rev-vdW-DF2 gives O-O bond scission in adsorbed O2 to give 2 O* on Ru(0001) precovered by 5.9 Cl nm⁻² (1.02 nm² surface supercell) (remark: not checked against measurements) a ΔEr (each adsorbed species calculated separately) of -3.33 eV.

r²SCAN ΔSCF on r²SCAN+rVV10 geometries gives a surface In atom (bonded to 5 O, and to O of the adsorbate; 1.4 Å below the adsorbate-free surface's top heavy atom; one of 2 alike) beside reacted HCOOH (split into CHO2 (on In) and H (on O)) on bixbyite (Ia-3) In2O3 with a hydroxylated (111) face carrying bridging OH at an areal density of 3.4 nm⁻² (surface coverage 0.56 nm⁻²) (remark: its calibration, in a metal, may not carry over; other products may be lower) a BE(In 3d5/2) relative to E_vac of the surface prior to adsorption (single-line experimental calibration) of 448.52 eV.

PBE0-D3(BJ)//ωB97X-D3(BJ) predicts that the gas-phase loss of neutral Cl from MoCl5(py) on electron-impact ionization, giving MoCl4(py)⁺ and 2 outgoing electrons (py: pyridine) (remark: not checked against measurements) has a 0 K thermochemical limit for the reaction of 9.82 eV.

PBEsol ΔSCF on r²SCAN+rVV10 geometries predicts that a surface W atom (bonded to 10 W, and to Cl of the adsorbate; level with the adsorbate-free surface's top heavy atom; one of 8 alike) beside reacted SnCl4 (split into Sn (on W) and 4 × Cl (on W)) on uncovered (110) face of tungsten (surface coverage 0.88 nm⁻²) (remark: its lab check passed, but had no case like this; other products may be lower) has a W 4f7/2 core-level binding energy relative to EF (calibrated against one experimental peak) of 31.26 eV and a W 4f7/2 binding energy shift relative to the substrate peak of -0.13 eV.

HSE06 on r²SCAN+rVV10 geometries predicts that halite-structured ZnO with a cation-site Na occupancy of 8.33% and compensating oxygen vacancies making up 4.17% of the O sublattice (unstressed, disorder represented by a single Zn44Na4O46 quasirandom cell) (remark: this method missed its lab check) has a calculated energy band gap (counting any defect levels) of 2.39 eV.

r²SCAN with HSE06 band edges + a polaron self-interaction correction gives K on the Ga site (K_Ga) in corundum-type Ga2O3 (remark: such peaks were too low in GaN) a vertical emission energy for radiative electron capture by the -1 state of 0.87 eV.

r²SCAN+rVV10 predicts that an N atom (in C11H24HfN3, which has no bond to the surface; bonded to 2 C and Hf; one of 2 alike) of reacted HfCp(NMe2)3 (turned into C11H24HfN3 (with H from the slab, with no bond to the surface)) on (111)-oriented TiN with O on every N site of the next growth layer and H attached to one of every three such O atoms (surface coverage 0.62 nm⁻²) (remark: an idealized termination; other products may be lower) has a d(N–C) of 1.45 Å, a d(N–Hf) of 2.03 Å and a height above the topmost non-hydrogen atom of the adsorbate-free surface of 5.3 Å.

HSE06 (relaxed in HSE06) predicts that interstitial H in amorphous In-Sn-Zn-O with an In:Sn:Zn atomic ratio of 3:1:2 (model 2 (145 atoms/cell), Fermi level at EC, reservoir ½H2) (remark: a learned potential made the glass; not checked against measurements; includes a lasting rearrangement of the glass) has a defect formation energy at the lowest-energy site (q = -1, OH beside two trapped electrons) of 0.08 eV.

PBE0-D3(BJ)/SMD//B3LYP-D4 gives the aqueous cleavage of the Ge-O bond of Ge(OGeH3)(OH)2-OGeH3 (a cluster model of GeO2) by HF with H3O⁺ (3 further explicit waters, etchant at 1 mol/L, its parts already together, associative path) (remark: this method missed its lab check) a Gibbs energy of activation at 25 °C taken as the largest increase from the reactants or any preceding minimum of 33.7 kJ/mol and a per-bond log10 TST rate (rate in s⁻¹) for 1 M preassociated etchant at T = 25 °C of 6.9.

rev-vdW-DF2 gives the SiHI2 adsorbate on the Si termination of NbSi2(10-12) with an existing CH3O adlayer (7.8 CH3O nm⁻²) (1.53 nm² surface supercell) (remark: the surface itself rearranges; includes a transfer of charge that depends on the cell, and is probably overstated) a length of the longest I-Si bond within the adsorbed species of 2.64 Å and an internal Si-H bond length of the adsorbate of 1.52 Å.

RPBE//r²SCAN+rVV10 predicts that the removal of one surface atom as Zr(g) on initially bare ZrN(100), after adsorbing 4.8 H per nm² (0.84 nm² cell) (remark: not checked against measurements; a rebuilt layer, which a real surface needn't reach; an upper bound) has a lowest removal energy found among the sites, with any ligands supplied by the surface of 8.52 eV.

one-shot HSE06 on r²SCAN+rVV10 orbitals and geometries predicts that a free-standing (001) film of 6 cation layers cut from polar orthorhombic (Pca21) Hf0.5Zr0.5O2 (polar axis c, Hf and Zr in alternate planes, 1×2 cell, with 2 × (OH⁻ added on the positive face and H⁺ added on the negative face), doped with 2 Sc for Hf and 1 O vacancy per 53 Å² cell, dopants in the middle layers) (remark: not checked against measurements; sensitive to the arrangement of H; the k-mesh can miss a band edge) has an ionization potential (IP) on the positive-polarization side of 7.56 eV, an ionization potential (IP) of the negative polar face of 7.86 eV, an electron affinity (positive polarization face) of 2.20 eV, an electron affinity (negative polarization face) of 2.50 eV and a calculated energy band gap (counting any surface states) of 5.36 eV.

transition-state theory on r²SCAN+rVV10 predicts that Ag/Pt(111) (single adatom, 1.5% biaxial compression) (remark: not checked against measurements; the program warned about an electronic state; only a scale, as the barrier is under 3 kT) has a single-path hopping rate in the most favorable direction at 250 °C of 1.2e+11 s⁻¹ and a single-path hopping rate in the most favorable direction at 400 °C of 2.1e+11 s⁻¹.

r²SCAN+rVV10 predicts that an O vacancy near the interface of amorphous La2O3 on amorphous SiO2 (5.9 Å into the amorphous SiO2 from interface 1, total charge 0, reaction: Si-Si + HF → Si-F + H-Si) (remark: one path at one site in one model; an end point may not be fully relaxed; not checked against measurements) has an Ea (forward) of 0.95 eV, a back-reaction barrier, Eb,rev of 2.79 eV and a reaction energy of -1.84 eV.

ωB97M-V/SMD//B3LYP-D4 predicts that the breaking of the Si-O bond in a cluster model of SiGe, Si(GeH3)3-OH, on reaction with H3PO4 in the aqueous phase (microsolvated by 3 additional H2O, c(etchant) = 1 mol/L, direct path without an adduct) (remark: this method missed its lab check) has a ΔEel(separated reactants → reactant complex) of -41.1 kJ/mol, an electronic energy of the transition state relative to the separated reactants (Si-O forms, Si-O breaks and H transfer) of 5.8 kJ/mol and an electronic energy of the product complex relative to the isolated reactants of -55.4 kJ/mol.

DFT (r2SCAN) predicts that an O atom (bonded to 1 In and 3 Zn; 3.12 Å from the defect) at an O vacancy with one H 3.4 Å away (charge -1; as H on metal; the missing O was bonded to 4 Zn; the metals nearest to the vacant site are In at 1.8 Å, Zn at 1.9 Å, Zn at 1.9 Å, Zn at 2.7 Å and Zn at 3.1 Å) in amorphous In-Zn-O with In:Zn = 1:3 (remark: not checked against measurements; a learned potential made the glass; it may ionize in a larger cell; metals trap two of the electrons, and in HSE06 such forms are almost never as stable as charge +1; without the cell's charged background, about 0.2 eV higher per unit of positive charge; with the core hole its sign may differ) has an O 1s XPS binding energy shift (initial-state approximation) referenced to the mean of all O sites in the defect-free film of 0.28 eV and an initial-state contribution to the O 1s binding energy shift, referenced to the same atom with no defect present of -0.16 eV.

r²SCAN molecular dynamics gives the recoil ejection of SiH from the surface of initially bare Si(111), with adatoms and rest atoms (2×2), then modified (added H: 1.3 per nm²) (individual trajectory after a 9.114 eV surface-normal kick toward the vacuum on SiH as a whole, linked to the slab by 3 Si–Si bonds, its Si located 1.49 Å below the uppermost atom, 1.54 nm² cell at 0 K) a surface-normal KE of SiH at 96.69 fs of 0.44 eV.

r²SCAN-D4/SMD//B3LYP-D4 gives OH⁻-induced splitting of ScF2(H2O)-OSc(OH)2(H2O) (Sc2O3 model cluster) at its Sc–O bond under aqueous conditions (1 M etchant, +3 explicit H2O, hydrolytic cleavage) (remark: this method missed its lab check; includes the metal's uptake of water; the metal may hold too few waters; forms with a further bridge, which can be much lower, were left out) a TS Gibbs energy relative to the separated reactants at 25 °C (Sc-O breaks, H transfers) of -71.5 kJ/mol and a relative free energy of the product complex (PC) at 25 °C, with the sum of the isolated reactants set to zero of -82.2 kJ/mol.

r²SCAN+rVV10//rev-vdW-DF2 gives CH2N(ads) → CH2(ads) + N(ads) on tetragonal MoSi2(110) (Mo/Si termination) (remark: not checked against measurements) a ΔEr (each adsorbed species calculated separately) of -0.64 eV.

RPBE at r²SCAN's lattice gives a Ge vacancy complexed with H at an interstitial site (V_Ge–H_i) in α-quartz GeO2 (charge -3, C1 symmetry, local vibrational mode: the 2nd highest of 3, a bend or wag of H across its bond to O) a harmonic mode frequency ω (72-site supercell, Brillouin zone sampled at one point) of 1294 cm⁻¹.

PBEsol on HSE06 geometries gives C on the O site complexed with Lu on the Hf site (C_O–Lu_Hf) in baddeleyite-type HfO2 (charge 0, spin 1/2, on the O site with 3 Hf at a mean 2.08 Å, about C1 symmetry, nucleus: O with 1 C at 1.47 Å and 3 Hf at 2.21 to 2.22 Å, 1.47 Å from the atom with the most spin) a ¹⁷O isotropic hyperfine coupling constant of -4.70 MHz, an anisotropic part b of the ¹⁷O hyperfine interaction (A∥ = a_iso + 2b) of -11.5 MHz, an electric quadrupole interaction constant eQV_zz/h of O-17 of -6.95 MHz and a site spin magnetisation (Voronoi-cell integration) of 0.072 electrons.

rev-vdW-DF2 on r²SCAN+rVV10 geometries predicts that the reaction Si-N + H2 → Si-H + H-N of one molecule with one Si-N bond in amorphous phase of Hf2Si2O5N2 (at one 1.68 Å bond picked for a low transition state, with the attacked Si bonded to 2 O and 2 N, and the leaving N to 2 Si and 1 Hf at angles of 121° and 128° to the bond) (remark: the same calculation in r2SCAN+rVV10 missed its lab check on reaction energies; a learned potential made the glass; other bonds change too; the search is unsure in glasses with a metal; the attacked bond doesn't fully break) has a ΔEr with respect to the isolated gas molecule and the empty glass host (exothermic if < 0) of 0.40 eV.

HSE06 on r²SCAN+rVV10 geometries gives 2H-MoS2 (P63/mmc) with a substitutional Si_S density of 7.7×10²⁰ cm⁻³ (2.08% of the S sublattice) (periodically doped bulk layered solid, neutral dopants, cell held at the pristine r2SCAN+rVV10 size and shape, no spin-orbit interaction) (remark: not checked against measurements; one dopant per cell can't show mixed charge states) a number of mobile carriers per dopant in the bands of the host of 0.00.

hybrid DFT (HSE06) predicts that Ta on Hf's site near the interface of monoclinic HfO2(001) on amorphous SiO2 (1.0 Å into the monoclinic HfO2 from interface 2, at a site bonded to 7 O) (remark: one site in one model; this method missed its lab check) has a (+1/0) charge transition level above the VBM of monoclinic HfO2 of 4.86 eV, a depth of the (+1/0) transition level below the m-HfO2 conduction-band edge of 0.82 eV, a (+1/0) charge transition level above the a-SiO2 VBM of 5.47 eV, an E_CBM(a-SiO2) − ε(+1/0) of 2.00 eV, a (0/-1) charge transition level above the VBM of monoclinic HfO2 of 5.68 eV and a depth of the (0/-1) transition level below the m-HfO2 conduction-band edge of 0.00 eV.

DFT (r2SCAN) predicts that an O atom (bonded to 3 In; to 4 In without the defect; 2.48 Å from the defect) at interstitial H (charge -1; as H on metal; nearest metals In at 1.9 Å, In at 2.1 Å, Ga at 2.3 Å, Ga at 2.6 Å and In at 2.8 Å) in amorphous mixed oxide of indium, gallium and zinc in the atomic proportions 10:1:1 (remark: such values missed their lab check; a learned potential made the glass; usually not the lowest form at this charge) has a ¹⁷O quadrupole coupling constant (C_Q) of 4.61 MHz and a quadrupolar asymmetry parameter ηQ of 0.23.

transition-state theory on RPBE with PBEsol's prefactor predicts that a single Cr adatom at a B step (with a triangular microfacet) of Hf(0001) (remark: the same calculation in r2SCAN+rVV10 missed its lab check on barriers; the search for paths was incomplete; a saddle lies slightly off the traced path; only a scale, as the barrier is under 3 kT) has a Γ_hop per path on the terrace at 25 °C of 1.4e+11 s⁻¹, a Γ_hop per path on the terrace at 100 °C of 2.3e+11 s⁻¹, a Γ_hop per path on the terrace at 250 °C of 4.2e+11 s⁻¹ and a Γ_hop per path on the terrace at 400 °C of 5.9e+11 s⁻¹.

HSE06-D3(BJ)//r²SCAN+rVV10 with a ωB97M-V cluster correction gives the reaction O-Zr(C5H5)(NMe2)2* + H2O2 → O-Zr(C5H5)(NMe2)(OOH)* + HNMe2 (co-reactant's ligand exchange; following O-H* + ZrCp(NMe2)3 → O-Zr(C5H5)(NMe2)2* + HNMe2; the grafted Zr is bonded to one O of the surface) on α-cristobalite SiO2(101) with 4.9 single silanols per nm² (1.63 nm² cell) (remark: not checked against measurements) an adsorption energy prior to reaction (negative values indicate binding) of -0.33 eV, an E(separated products) − E(separated reactants) of -0.67 eV, a reaction energy ΔE from non-interacting reactants to adsorbed products, desorption not included of -1.32 eV and an E_des of the gas-phase product of 0.64 eV.

r²SCAN+rVV10//rev-vdW-DF2 predicts that MoO2Br2* → MoOBr2* + O* on Mo(321) already carrying 7.2 × 10¹⁴ CH3/cm² (1.11 nm² surface supercell) (remark: the same calculation in rev-vdW-DF2 missed its lab check on clean surfaces' barriers; the layer rearranges into a higher form than its reference, and a lower one may exist; the barrier may be too high, as the path starts above the reactants' lowest state; the search may have missed a lower arrangement of the layer) has an activation energy (Ea) relative to the adsorbed reactant state of 0.94 eV.

LAK on r²SCAN geometries predicts that an O atom (bonded to 3 In and 1 Zn; 3.52 Å from the defect) at two interstitial H from a split H2 (charge 0; as one H on metal and a hydroxyl; the metals nearest to either H are Zn at 1.7 Å, Zn at 2.0 Å, In at 2.5 Å, In at 2.6 Å and In at 2.6 Å) in amorphous mixed oxide of indium, gallium and zinc in the atomic proportions 5:1:3 (remark: such values missed their lab check; a learned potential made the glass; the sign means little, as η is near 1) has a ¹⁷O quadrupole coupling constant (C_Q) of 1.43 MHz.

r²SCAN with HSE06 band edges predicts that Zr on Ca's site in CaF2 (Fm-3m) (remark: less sure for a partly filled d or f shell; the host's gap may be too narrow) has a (0/2-) level relative to the valence band maximum of 8.94 eV and a (0/2-) level's depth below the conduction band minimum of 0.51 eV.

DFT (r2SCAN) gives a Zn atom (bonded to 4 O; 3.90 Å from the defect) at an O vacancy holding one H (charge +1; as H on metal; the missing O was bonded to 1 Ga and 3 Zn; nearest metals Ga at 1.9 Å, Zn at 2.0 Å, Zn at 2.5 Å, Zn at 2.6 Å and Zn at 3.5 Å) in amorphous Ga-Zn-O with Ga:Zn = 1:2 (remark: not checked against measurements; a learned potential made the glass; without the cell's charged background, about 0.2 eV higher per unit of positive charge; with the core hole its sign may differ) a Zn 1s XPS binding energy shift (initial-state approximation) referenced to the mean of all Zn sites in the defect-free film of 0.10 eV and an initial-state contribution to the Zn 1s binding energy shift, referenced to the same atom with no defect present of 0.05 eV.

hybrid DFT (HSE06) predicts that C on Si's site next to N on C's site in 3C-SiC (F-43m) (3C polytype, charge 0, spin 1/2, about C3v symmetry, nucleus: Si with 4 C at 1.87 to 1.91 Å, 2.66 Å from the atom with the most spin, mean of 3 alike) (remark: the isotropic part lacks core polarization) has a ²⁹Si A-tensor principal component of least magnitude of -42.8 MHz, a middle principal silicon-29 HFC value by magnitude of -44.3 MHz and a ²⁹Si principal hyperfine coupling constant of largest magnitude of -52.5 MHz.